| formula | system | functional | remark | result |
|---|---|---|---|---|
| a-MgSiO<sub>3</sub> | reaction Mg-O + NH3 → Mg-NH2 + H-O of one molecule with one Mg-O bond, one 1.97 Å bond, chosen for its low-lying saddle point, between the attacked Mg (bonded to 4 O) and the leaving O (bonded to 1 Si and 2 Mg, at 91° and 141° to the bond) | r2SCAN on r2SCAN+rVV10 geometries | barely checked against measurements; a learned potential made the glass; other bonds change too; probably about 0.2 eV too low, to judge by coupled cluster on molecules; the search is unsure in glasses with a metal; the attacked bond doesn't fully break | saddle-point energy (isolated molecule + pristine glass taken as zero) 0.79 eV; E<sub>a</sub> (from the molecule's lowest state next to the bond) 1.49 eV |
| C-type Y<sub>2</sub>O<sub>3</sub> | oxygen–oxygen defect pair (O<sub>i</sub>–O<sub>i</sub>), +1 charge state, S = 1/2, symmetry close to C1 | HSE06 | - | N↑ − N↓ summed over all O atoms 1.01 electrons; N↑ − N↓ summed over all Y atoms -0.01 electrons |
| gaseous MoCl3Br2 | name: dibromotrichloromolybdenum | binary-encounter-Bethe (BEB) theory on G0W0 levels//ωB97X-D3(BJ) | not checked against measurements | total electron-impact ionization cross section at 10 eV 0.0373 Å²; total electron-impact ionization cross section at 12 eV 0.934 Å²; total electron-impact ionization cross section at 15 eV 4.35 Å²; total electron-impact ionization cross section at 20 eV 10.5 Å²; total electron-impact ionization cross section at 30 eV 17.9 Å²; total electron-impact ionization cross section at 50 eV 23.1 Å² |
| pristine CoO(100) surface | top Co atom (originally bonded to 5 O) carrying 2 Cl and 2 NH3 (the surface has 2 H on its O atoms), periodic surface cell, 1.42 nm² in area | r2SCAN+rVV10 | - | q<sub>Bader</sub>(Co) 1.19 e; total net charge on the ligands (Bader) -1.24 e; outward displacement of the Co atom 2.06 Å; shortest bond length between the Co atom and the surface 1.94 Å; residual coordination number of the Co atom to the surface 1 |